DFT results

P(SiH3)2⁻ + SiH3⁺ ion-pair channel of gas-phase P(SiH3)3 under electron impact by B2GP-PLYP-D3(BJ)//ωB97X-D3(BJ) (remark: not checked against measurements) → thermochemical threshold energy at 0 K 8.89 eV
the gas-phase ion-pair formation e⁻ + InCl3 → InCl2⁺ + Cl⁻ + e⁻ by r²SCAN-D4//ωB97X-D3(BJ) (remark: not checked against measurements) → thermochemical threshold energy at 0 K 8.27 eV
electron-induced loss of a singly charged hydrogen cation from gas-phase GaHI2 leaving neutral GaI2 and 2 free electrons by CCSD(T)//ωB97X-D3(BJ) (remark: not checked against measurements) → thermochemical threshold energy at 0 K 16.68 eV
the gas-phase dissociative electron attachment e⁻ + GaMe2(iBu) → GaMe(iBu)⁻ + CH3 by B2GP-PLYP-D3(BJ)//ωB97X-D3(BJ) (remark: not checked against measurements) → thermochemical threshold energy at 0 K 2.15 eV
the gas-phase dissociative electron attachment e⁻ + In(CF3) → In + CF3⁻ by CCSD(T)//ωB97X-D3(BJ) (remark: not checked against measurements) → thermochemical threshold energy at 0 K 0.70 eV
electron-impact ion-pair formation from gas-phase CF2Cl2 giving CFCl2⁺ and F⁻ by CCSD(T)//ωB97X-D3(BJ) (remark: not checked against measurements) → thermochemical threshold energy at 0 K 9.76 eV
reaction GaBrI(g) + e⁻ → GaI⁺(g) + Br(g) + 2e⁻ by ωB97M-V//ωB97X-D3(BJ) (remark: not checked against measurements) → thermochemical threshold energy at 0 K 10.63 eV
reaction Co(SiCl3)(CO)4(g) + e⁻ → Co(CO)4⁺(g) + SiCl3⁻(g) + e⁻ by r²SCAN-D4//ωB97X-D3(BJ) (remark: not checked against measurements; the double hybrid and the other functionals disagree; a ground state's spin is unsure) → thermochemical threshold energy at 0 K 8.00 eV
gas-phase dissociative ionization e⁻ + BMe2(NMe2) → BMe2 + NMe2⁺ + 2 e⁻ by CCSD(T)//ωB97X-D3(BJ) (remark: not checked against measurements; a ground state's spin is unsure; the ion is taken intact, though it has a lower isomer) → thermochemical threshold energy at 0 K 14.27 eV
electron-induced loss of a singly charged hydrogen cation from gas-phase CH2Br2 leaving neutral CHBr2 and 2 free electrons by r²SCAN-D4//ωB97X-D3(BJ) → thermochemical threshold energy at 0 K 17.49 eV
gas-phase dissociative electron attachment e⁻ + MoCpH(CO) → MoCp(CO) + H⁻ by r²SCAN-D4//ωB97X-D3(BJ) (remark: not checked against measurements; a ground state's spin is unsure) → thermochemical threshold energy at 0 K 2.00 eV
reaction Sc(SiH3)Cl2(g) + e⁻ → ScCl2(g) + SiH3⁻(g) by r²SCAN-D4//ωB97X-D3(BJ) (remark: not checked against measurements) → thermochemical threshold energy at 0 K 1.05 eV
Mo(C2H4)(CO)2⁻ formation through loss of neutral CO in DEA to gaseous Mo(C2H4)(CO)3 by r²SCAN-D4//ωB97X-D3(BJ) (remark: not checked against measurements) → thermochemical threshold energy at 0 K 1.00 eV
WHF2⁻ formation by electron attachment to gas-phase WHF3 with loss of a neutral fluorine atom by PBE0-D3(BJ)//ωB97X-D3(BJ) (remark: not checked against measurements; a ground state's spin is unsure) → thermochemical threshold energy at 0 K 4.44 eV
gas-phase dissociative ionization e⁻ + InCl2(OPh) → InCl(OPh)⁺ (rearranged) + Cl + 2 e⁻ by PBE0-D3(BJ)//ωB97X-D3(BJ) (remark: not checked against measurements) → thermochemical threshold energy at 0 K 11.03 eV
GaO + H⁻ channel of DEA to gaseous Ga(O)H by r²SCAN-D4//ωB97X-D3(BJ) (remark: not checked against measurements) → thermochemical threshold energy at 0 K 2.26 eV
MoH(CO)4⁻ + CO⁺ ion-pair channel of gas-phase MoH(CO)5 under electron impact by B2GP-PLYP-D3(BJ)//ωB97X-D3(BJ) (remark: not checked against measurements) → thermochemical threshold energy at 0 K 12.40 eV
reaction Si(O)H(g) + e⁻ → SiO⁺(g) + H(g) + 2e⁻ by ωB97M-V//ωB97X-D3(BJ) (remark: not checked against measurements) → thermochemical threshold energy at 0 K 12.31 eV
gas-phase dissociative ionization e⁻ + CoH(chd) → Co(chd)⁺ + H + 2 e⁻, chd: 1,3-cyclohexadiene by PBE0-D3(BJ)//ωB97X-D3(BJ) (remark: not checked against measurements) → thermochemical threshold energy at 0 K 8.82 eV
gas-phase dissociative electron attachment e⁻ + SnCl3(OEt) → SnCl2(OEt)⁻ + Cl by r²SCAN-D4//ωB97X-D3(BJ) (remark: not checked against measurements) → thermochemical threshold energy at 0 K -0.17 eV
gas-phase ion-pair formation e⁻ + Mg(OH)(OEt) → Mg(OH)⁻ + OEt⁺ (rearranged) + e⁻ by B2GP-PLYP-D3(BJ)//ωB97X-D3(BJ) (remark: not checked against measurements) → thermochemical threshold energy at 0 K 9.27 eV
Rh(CO)3⁻ formation by electron attachment to gas-phase RhF(CO)3 with loss of a neutral fluorine atom by PBE0-D3(BJ)//ωB97X-D3(BJ) (remark: not checked against measurements) → thermochemical threshold energy at 0 K 1.82 eV
gas-phase electron-impact dissociative ionization e + GeH(CF3) → GeH⁺ + CF3 + 2e by PBE0-D3(BJ)//ωB97X-D3(BJ) (remark: not checked against measurements) → thermochemical threshold energy at 0 K 10.40 eV
gas-phase dissociative electron attachment e⁻ + TiCl4(NCMe) → TiCl4⁻ + MeCN, NCMe: acetonitrile by ωB97M-V//ωB97X-D3(BJ) (remark: not checked against measurements) → thermochemical threshold energy at 0 K -2.74 eV